Simulation summary

Crystal & Space group & System & Functional & Result \\
\hline
In2GaAlS5O & Cm & -3.6% uniaxial strain along [010] & r2SCAN meta-GGA & d_max from S to its first coordination shell 2.815 Å; strain averaged over the two transverse directions 0.847 % \\
alpha-CdSO4 & - & +1% biaxial strain in the (100) plane & DFT (PBE) & d_max from S to its first coordination shell 1.511 Å; out-of-plane strain ε⊥ for the (100) orientation -0.736 % \\
monoclinic Pb6S5Se & No. 12 & -3% biaxial strain in the (100) plane & DFT (PBEsol) & d_max from S to its first coordination shell 2.971 Å; out-of-plane strain ε⊥ for the (100) orientation 2.403 % \\
orthorhombic VTa2NbS8 & No. 47 & - & DFT (PBEsol) & d_max from S to its first coordination shell 2.511 Å \\